{"compound": "Tl2MnBr5 (thallium manganese bromide)", "space_group": "Cm", "method": "r2SCAN+U+rVV10", "b-axis electron effective mass [m_e]": 1.0, "me* along c [m_e]": 1.2}
{"compound": "Mn2Ru(CN)6", "space_group": "P-31m", "method": "r²SCAN", "me* in the ab plane [m_e]": 1.4, "me* along c [m_e]": 0.90}